Calculated properties

cassiterite (stannic oxide), (100)-oriented surface, film thickness 12.0 Å; PBE+D3(BJ) (remark: doubtful: it includes the strain energy of another functional's geometry); E_surf 1.4 J m⁻²
intermetallic Mn2ZnAl (space group #123), (110)-oriented surface, film thickness 5.8 Å; PET-OMat-S (machine-learned potential); E_surf 1.7 J m⁻²
CoNiGeSi (space group #11), (001)-oriented surface, film thickness 11.7 Å; GGA-PBEsol; E_surf 2.0 J m⁻²
NiAuSn2 (space group P-3m1), (11-20) surface, 4.2 Å film; GGA-PBE; E_surf 0.7 J m⁻²